formula; case; functional; remark; transition level above valence band of GaN (+4/+2) [eV]
H-decorated V_N near the interface between Si3N4 and the polar GaN surfaces; Si3N4/GaN interface 1, gallium-polar (0001) orientation of the GaN, 1.4 Å into the GaN; HISS; "one site in one model; the glass itself may hold the carrier; the passivant doesn't stay bonded at the defect; its depth differs with its charge; the same calculation in HSE06 missed its lab check"; 0.53